Computed values

When MgZnGeO4 (Imma) is calculated with rigid-ion Morse (force field), the volume per atom is 10.2 Å³ per atom. We ran DFT-r2SCAN on ordered Mg0.75Zn0.25O (Pm-3m) (-4.5% axial strain in the [111] direction) and found that its volume per atom is 9.1 Å³ per atom. We ran DFT-HSE06 on CuHg2AlS4 (I-42m) and found that its volume per atom is 22.1 Å³ per atom. We ran DFT-HSE06 on CoNi7 (Fm-3m) (remark: doubtful) and found that its volume per atom is 11.0 Å³ per atom.